First-principles data

Crystal; Symmetry; System; Method; Remark; Result
P2O2Se; I4/mmm; -; BEEF-vdW; -; frequency of the lowest Γ-point optical mode (negative values denote imaginary frequencies) -423.4 1/cm
L12 TiPt3; Pm-3m; -; HSE06; -; frequency of the lowest Γ-point optical mode (negative values denote imaginary frequencies) 101.7 1/cm
TaWRu4; Cmmm; -; PET-OMat-S (machine-learned potential); -; frequency of the lowest Γ-point optical mode (negative values denote imaginary frequencies) 60.62 1/cm
In2Al5As5Sb2; R3m; -; r2SCAN; -; "frequency of the lowest Γ-point optical mode (negative values denote imaginary frequencies) 29.98 1/cm; average lattice thermal conductivity at 300 K 18.04 W m-1 K-1; lattice thermal conductivity perpendicular to the c axis at 300 K 21.33 W m-1 K-1; c-axis component of the lattice thermal conductivity tensor at 300 K 11.46 W m-1 K-1; orientation-averaged phonon thermal conductivity at 300 K for isotopically pure material 18.14 W m-1 K-1"
Ca2N2S; C2/c; uniaxial strain ∥ [010]: +1.6%; PBEsol; -; frequency of the lowest Γ-point optical mode (negative values denote imaginary frequencies) 92.14 1/cm
NaGaO2; R-3m; (0001) biaxial strain, ε = +1%; HSE06; -; frequency of the lowest Γ-point optical mode (negative values denote imaginary frequencies) 167.6 1/cm
Rb2In2PbSn; P4mm; applied [001]–[110] shear of +5.4%; MACE-MPA-0 (machine-learned potential); -; frequency of the lowest Γ-point optical mode (negative values denote imaginary frequencies) 41.38 1/cm
Ag2CdGeS4; I-4; (001) biaxial strain, ε = +2.25%; LDA; -; frequency of the lowest Γ-point optical mode (negative values denote imaginary frequencies) 25.61 1/cm
Al2Ge2O7; C2/m; -; SevenNet-l3i5 (machine-learned potential); -; frequency of the lowest Γ-point optical mode (negative values denote imaginary frequencies) -102.4 1/cm
FeSi2; Fm-3m; under biaxial strain of +1% in the (111) plane, other dimensions fixed; r2SCAN; -; frequency of the lowest Γ-point optical mode (negative values denote imaginary frequencies) 293.3 1/cm
AgLiIn2Se4; I-4; -; PBEsol; -; frequency of the lowest Γ-point optical mode (negative values denote imaginary frequencies) 38.45 1/cm
Sn2Pt2S7Te; Cm; applied [001]–[010] shear of +5.4%; PET-MAD-S 1.6 (machine-learned potential); -; frequency of the lowest Γ-point optical mode (negative values denote imaginary frequencies) 69.93 1/cm
Bi2O2BrI; P4mm; -; r2SCAN+D3(BJ); -; frequency of the lowest Γ-point optical mode (negative values denote imaginary frequencies) 50.68 1/cm
Zr2SSeTe2; P3m1; +1.6% strain along the [11-20] axis, no transverse cell relaxation; rVV10; -; frequency of the lowest Γ-point optical mode (negative values denote imaginary frequencies) 18.31 1/cm
SrAg6F8; R-3; -; r2SCAN; doubtful: it relaxed to a cell whose proportions differ from the given one's by over 8%; "frequency of the lowest Γ-point optical mode (negative values denote imaginary frequencies) 30.83 1/cm; average high-frequency dielectric constant 3.393; n∞ (orientational average) 1.842"
HfRuAl2; F-43m; -; PET-MAD-S 1.6 (machine-learned potential); -; frequency of the lowest Γ-point optical mode (negative values denote imaginary frequencies) 123.9 1/cm